Calculated properties

Compound  Symmetry  Case  Functional  Remark  Result  observed
ordered Ga0.875Al0.125Sb  Pmm2  -2.4% (001) biaxial strain  LDA  -  computed smallest direct gap 0.300 eV  -
ordered InGa0.5Al1.5PN2  P1  +2.4% (001) biaxial strain  PBE  -  hole eff. mass (directional harmonic avg.) 0.356 m0; strain energy E_s 12.09 meV/atom; average in-plane stress (σ_xx + σ_yy)/2 (tensile > 0) 5.325 GPa  -
corundum-type titanium(III) oxide  -  +1% uniaxial deformation along [11-20]  GFN1-xTB (tight binding)  -  electronic density of states near the Fermi level (within about 0.2 eV) 1.805 states/eV per atom; strain energy E_s 0.547 meV/atom; σ_uniaxial (tensile > 0) 1.680 GPa  -
Y8Co5C12  C2/m  -  PBE  -  a-axis length 27.22 Å; lattice parameter b 3.580 Å; unit-cell edge length c 7.213 Å; conventional-cell β 91.80 degrees  -
W2MoCrC4  Pmm2  -  LAK  doubtful: it includes the strain energy of another functional's geometry  enthalpy of formation 0.03 eV atom⁻¹  -
chalcopyrite copper gallium diselenide  I-42d  at 2 GPa  HSE06  -  computed band-gap energy 1.42 eV  CuGaSe2 (chalcopyrite, I-42d) at ambient pressure: band gap 1.7 eV
Lu2Zr2O7 pyrochlore  -  -  SevenNet-0 (machine-learned potential)  -  polycrystalline P-wave velocity 6.181 km/s; polycrystalline shear wave velocity 3.348 km/s; elastic-constant Debye temperature T_D 473.0 K  -
high-temperature tetragonal niobium oxyphosphate  -  -  PBEsol  -  a-axis length 6.445 Å; unit-cell edge length c 4.060 Å; crystal density 4.016 g/cm^3; mean nearest-neighbour (NN) spacing 1.603 Å  -
ordered BaZr0.5Hf0.5O3  P4/mmm  -  PBEsol  doubtful  hole eff. mass (directional harmonic avg.) 1.157 m0  -
SiC  Amm2  +1% biaxial strain in the (001) plane  GLLB-SC  -  computed smallest direct gap 0.769 eV  unstrained SiC (3C, F-43m): smallest direct gap 5.8 eV (X5v-X1c critical point transition, assigned with band calculation, reflectivity)
ZrSiC2  P3m1  +1.6% (0001) biaxial strain  r²SCAN+D3(BJ)-ATM  -  electron effective mass 0.78 m0  -
BaSnTi2O6  Amm2  -  PBE  -  electron effective mass 1.04 m0  -
TaZrCu  I4mm  -  PBE  -  electronic density of states near the Fermi level (within about 0.2 eV) 0.941 states/eV per atom  -
2-manganese tetraphosphide  -  -  PBEsol  -  computed smallest direct gap 0.601 eV  MnP4 (monoclinic 8-layer (8L), C2/c): band gap 0.28 eV (single crystal, thermal gap, twice the resistivity activation energy, resistivity vs temperature)
MgI2  -  sheet, +1.6% uniaxial strain in its plane, at right angles to a shortest lattice vector  PBEsol  -  ionization energy 6.39 eV  -
TaRu2Ag  Fm-3m  -  SevenNet-l3i5 (machine-learned potential)  without LO-TO splitting  ω_max(Γ) 216 1/cm  -